tetragonal Ru4Hf3Si [#123] / r2SCAN / bulk modulus K 222 GPa
(001)-oriented tetragonal ZrBaSb surface [#129] / r2SCAN / surface formation energy 0.16 J m-2
tetragonal CuLi2AsS4 [#82] / r2SCAN / mean atomic volume 19.6 Å³/atom
tetragonal MgCsTeF [#111] / r2SCAN+rVV10 / magnetic moment 0.00 μB per atom
(210)-oriented cubic AlNbRu2 surface [#225] / r2SCAN / surface formation energy 3.11 J m-2
Tm2YSiO5N [Cmc21], interstitial Cu / the study of a defect (r2SCAN, against HSE06's band edges) / E_f(defect) at EF = (EV + EC)/2 for the most favorable chemical potentials 3.73 eV / formation energy of interstitial Cu at mid-gap, referenced to elemental Cu 3.73 eV
tetragonal Mg2TeSe [#115] / derived from a search for surface states (r2SCAN+rVV10) (remark: may differ on a face or cut of like energy) / surface-to-bulk band gap ratio (semilocal DFT) 91 %
monoclinic AlGaZnAgLiS5 [#4] / HSE06 / mean atomic volume 20.6 Å³/atom
BeGaAlO4 [Imma], (001) surface / r2SCAN / ionization potential 6.51 eV
rhombohedral TiZn12S13 [#146] / HSE06 / mean atomic volume 20.2 Å³/atom
cubic HfSr6O8 [#225] / r2SCAN / G 59 GPa / Young's modulus of elasticity 147 GPa
K2Ni2Si2O7 [P63/mcm], neutral O vacancy / r2SCAN+U / change in net spin moment caused by a single vacancy 0.00 μ_B
BaSnF6 [R-3] / r2SCAN / G 26 GPa / Young's modulus of elasticity 66 GPa
K2Y2PtTiO8 [P21] / PBEsol / ΔHf -2.46 eV/atom
(0001)-oriented trigonal Pt2Ti4B9 surface [#156] / r2SCAN / surface formation energy 1.84 J m-2
(130)-oriented tetragonal Ga4InSb5 surface [#82] / r2SCAN / surface formation energy 0.61 J m-2